{"compound": "InGaS2", "space_group": "I4/mcm", "method": "r²SCAN+rVV10", "density [g/cm³]": 4.60, "cohesive energy [eV/atom]": 3.68, "states at Fermi level [per eV per atom]": 0.024}
{"compound": "MgZn2CrN4", "space_group": "I-42m", "method": "r²SCAN", "volume [Å³ per atom]": 11.4}
{"compound": "Zr5Pt2In4", "space_group": "Pbam", "system": "(401) surface", "method": "r²SCAN", "surface energy [J/m²]": 1.46}
{"compound": "Pd₁₁Ag₂₄Po", "space_group": "Cm, #8", "method": "r²SCAN", "bulk modulus [GPa]": 119}
{"compound": "LuZnBe(PO₄)F₄", "space_group": "Cm, #8", "method": "HSE06", "computed least direct gap [eV]": 6.53}
{"compound": "Ta18Nb8HgBi4", "space_group": "P4/mmm", "method": "r²SCAN", "bulk modulus [GPa]": 58}
{"compound": "CuMg2O3", "space_group": "P4/nmm", "system": "(001) surface", "method": "r²SCAN+U+rVV10", "surface energy [J/m²]": 0.58}
{"compound": "NiPd₄", "space_group": "I4/mmm, #139", "method": "r²SCAN", "shear modulus [GPa]": 67, "Young's modulus [GPa]": 179}
{"compound": "NaAgNi₂V₂O₈(10-1) surface", "space_group": "P2₁/m, #11", "method": "the study of adsorption in HSE06+D4 (starting from r²SCAN+rVV10's structures)", "adsorption energy of CO by HSE06+D4 [eV]": -0.74}
{"compound": "CaPb₃W₄O₁₆", "space_group": "P-4, #81", "method": "r²SCAN", "hole self-trapping energy [eV]": 0.40, "depth of the self-trapped hole's level [eV]": 1.06}
{"compound": "Ba₃CaMgSi₂N₆", "space_group": "Cc, #9", "method": "r²SCAN", "bulk modulus [GPa]": 78}
{"compound": "YNi₂P₂", "space_group": "I4/mmm, #139", "method": "r²SCAN", "computed band gap [eV]": 0.00}
{"compound": "TiO₂", "space_group": "C2/m, #12", "method": "r²SCAN", "formation energy [eV per atom]": -3.28, "measured": "TiO2 (phase not stated): formation enthalpy = -912 kJ/mol, or -3.15 eV/atom (298 K)"}
{"compound": "Ca2Mg9Rh4", "space_group": "I4/mmm", "system": "neutral Rh vacancy", "method": "r²SCAN", "change of the net moment by a vacancy [μB]": 0.00}
{"compound": "AlNb₂N₃", "space_group": "P6₃/mmc, #194", "method": "HSE06", "computed band gap [eV]": 0.00}
{"compound": "Mg₉Zn₃GeSe₁₃(13-44) surface", "space_group": "R3, #146", "method": "r²SCAN", "surface energy [J/m²]": 0.44}
{"compound": "Ta₂GeB₃", "space_group": "Cmcm, #63", "method": "r²SCAN", "shear modulus [GPa]": 169, "Young's modulus [GPa]": 407}
{"compound": "willemite (Zn₂SiO₄)", "method": "HSE06", "computed band gap [eV]": 4.83, "measured": "band gap = 5.4 eV (willemite)"}
{"compound": "ordered CdTe₀.₇₅Se₀.₂₅(230) surface", "space_group": "Pmn2₁, #31", "method": "r²SCAN", "surface energy [J/m²]": 0.25}
{"compound": "YB₄(201) surface", "space_group": "P4/mbm, #127", "method": "r²SCAN", "work function [eV]": 3.63, "measured": "YB4 (phase not stated): work function = 3.2 eV (1530 to 1890 K, Richardson value, powder cathode on Ta after conditioning, thermionic emission)"}
{"compound": "KTa₁₄Nb₈Bi₄", "space_group": "P4/mmm, #123", "method": "r²SCAN", "mean surface energy of the equilibrium shape [J/m²]": 0.61, "share of the equilibrium shape on its main form of face [%]": 76, "flatness of the equilibrium shape": 5.66, "elongation of the equilibrium shape": 1, "sphericity of the equilibrium shape": 0.58, "formation energy of a 5 nm particle [eV per atom]": 0.118}
{"compound": "stannite Cu2ZnSiS4", "space_group": "I-42m", "system": "interstitial H", "method": "the study of a defect (r²SCAN, against HSE06's band edges)", "defect's formation energy in mid-gap, under the growth that favours it [eV]": 2.09}
{"compound": "Na₂Pb₅Cl₁₂", "space_group": "C2/m, #12", "method": "r²SCAN+rVV10", "formation energy [eV per atom]": -1.55}
{"compound": "Rh₃In₅SiTe(110) surface", "space_group": "Fmm2, #42", "method": "PBEsol", "surface energy [J/m²]": 1.10}